Calculated properties

Within ωB97M-V/SMD//B3LYP-D4, the first transition state in the aqueous oxidation of the Ge-Si bond of Ge(OH)3-SiH3 (a cluster model of SiGe) by peracetic acid (3 further explicit waters, etchant at 1 mol/L, multistep oxidation; at this point: Si-O forms, Ge-Si breaks and 3 H transfers) is found to have a Wiberg bond index of the Ge–Si bond to the leaving group of 0.81, a net atomic charge of the germanium centre from intrinsic atomic orbitals of 1.26 e and a net atomic charge of the leaving Si from IAO population analysis of 0.55 e. the third transition state in the aqueous oxidation of the Ge-Si bond of Ge(SiH3)(OH)2-SiH3 (a cluster model of SiGe) by HO2⁻ (2 further explicit waters, etchant at 1 mol/L, multistep oxidation; at this point: Ge-O forms and O-O breaks) was studied in ωB97M-V/SMD//B3LYP-D4, where its Wiberg bond index of the Ge–Si bond to the leaving group equals 0.37, its net atomic charge of the germanium centre from intrinsic atomic orbitals equals 0.60 e, its net atomic charge of the leaving Si from IAO population analysis equals 0.84 e and its bond order (Wiberg) of the nascent Ge–O bond equals 0.15. Within ωB97M-V/SMD//B3LYP-D4, the first transition state in the aqueous oxidation of the Ge-Si bond of GeH(SiH3)(OH)-SiH3 (a cluster model of SiGe) by peracetic acid with HF (3 further explicit waters, etchant at 1 mol/L, its parts already together, multistep oxidation; at this point: Si-O forms and 3 H transfers) is found to have a Wiberg bond index of the Ge–Si bond to the leaving group of 0.92, a net atomic charge of the germanium centre from intrinsic atomic orbitals of 0.41 e and a net atomic charge of the leaving Si from IAO population analysis of 0.54 e. the third transition state in the aqueous oxidation of the Ge-Si bond of Ge(OH)-Si at a corner of a ten-atom cage cut from silicon and capped with H, as on a (111) face, with Si elsewhere (a cluster model of SiGe) by H2O2 (3 further explicit waters, etchant at 1 mol/L, multistep oxidation; at this point: Ge-O forms, O-O breaks and 2 H transfers) was studied in ωB97M-V/SMD//B3LYP-D4, where its Wiberg bond index of the Ge–Si bond to the leaving group equals 0.25, its net atomic charge of the germanium centre from intrinsic atomic orbitals equals 0.10 e, its net atomic charge of the leaving Si from IAO population analysis equals 0.76 e and its bond order (Wiberg) of the nascent Ge–O bond equals 0.17.